Formula & System & Theory & Remark & Defect level (0/-1) above E$_{V}$ of 4H-SiC [eV] \\
\hline
Si dangling bond (backed by three O) with added O near the interface of SiO2 on the polar faces of 4H-SiC & depth 4.6 Å in a-SiO$_{2}$ from interface 1, on Si-face 4H-SiC (0001) & HISS & one site in one model; a lower structure may be missing; the passivant also bonds to other atoms; the same calculation in HSE06 missed its lab check & 0.97 \\